r2SCAN+rVV10 run on NH2/wz-ZnO(10-10), hydroxylated (terminal OH: 3.0 nm⁻², bridging OH: 3.0 nm⁻², H2O: 3.0 nm⁻²), coverage 0.75 per nm², intact (remark: not checked against measurements) finished: adsorption energy (negative if bound) = -0.53 eV
ωB97M-V//r2SCAN+rVV10 run on (benzene)(1,3-cyclohexadiene)ruthenium adsorbed on hydroxylated monoclinic HfO2(-111), with 2.3 terminal OH and 2.3 bridging OH per nm², coverage 0.76 per nm², intact (remark: not checked against measurements) finished: adsorption energy (negative if bound) = -1.04 eV